Computed values

We ran DFT (PBEsol) on the band of the O-H stretch of weakly hydrogen-bonded OH bonded to Si (the lower in wavenumber of 2 such; one mode per cell) at the reacting site before the step O-H* + SiH2I2 → O-SiH2I* + HI on α-cristobalite SiO2(101) with 4.9 single silanols per nm² (1.6 nm² cell) (remark: not checked against measurements; rough, from few k-points) and found that its infrared intensity (per cell, summed over both in-plane directions) is 540 km/mol.

We ran r2SCAN+rVV10 on the band of the bend of SiH bonded to three Si (2 modes per cell) at the reacting site before the step Si-H* + HfCl4 → Si-HfCl3* + HCl on H-terminated Si(111) (one H per surface Si atom) (1.2 nm² cell) (remark: not checked against measurements) and found that its infrared intensity (per cell, field normal to the surface) is 0.0 km/mol.

We ran DFT (PBEsol) on the band of the scissor of NH2 bonded to Hf and Si (2 modes per cell) at the reacting site after the step N-H* + N-HfCl3* → (N)2HfCl2* + HCl (earlier: HfCl4 binds at N-H and loses Cl as HCl) on NH$_{2}$/NH-terminated β-Si$_{3}$N$_{4}$(0001) (6.0 NH$_{2}$ nm⁻², 6.0 NH nm⁻²) (1.5 nm² cell) (remark: not checked against measurements; another conformer than in r2SCAN+rVV10; the product may have lower forms; rough, from few k-points) and found that its infrared intensity (per cell, summed over both in-plane directions) is 22 km/mol.